First-principles data

1. lanthanum palladium arsenide (La2Pd12As7) in P-3: r2SCAN density 9.45 g/cm³, energy above competing phases -4 meV/atom, cohesive energy 4.36 eV/atom, states at Fermi level 0.45 per eV per atom
2. Sc5Ga2Sb in Cmcm: r2SCAN+rVV10 density 4.71 g/cm³, energy above competing phases -16 meV/atom, cohesive energy 4.51 eV/atom, states at Fermi level 0.48 per eV per atom
3. indium chromium oxide (In3CrO6) in R-3: r2SCAN+U density 6.68 g/cm³
4. Ge3TeSe2 in P3m1: r2SCAN+rVV10 density 5.75 g/cm³, energy above competing phases 55 meV/atom, cohesive energy 3.48 eV/atom
5. sodium indium sulfide (Na3InS3) in C2/c: r2SCAN density 2.65 g/cm³, energy above competing phases 5 meV/atom, cohesive energy 3.26 eV/atom
6. D022 TaGa3: vdW-DF-cx density 10.42 g/cm³, energy above competing phases 1 meV/atom, states at Fermi level 0.20 per eV per atom
7. Ag5Au4Sn in P-1: r2SCAN density 13.38 g/cm³, cohesive energy 3.16 eV/atom, states at Fermi level 0.28 per eV per atom
8. barium bismuth oxide (Ba3BiO) in P63/mmc: r2SCAN density 6.49 g/cm³, energy above competing phases 87 meV/atom, cohesive energy 3.91 eV/atom, states at Fermi level 0.63 per eV per atom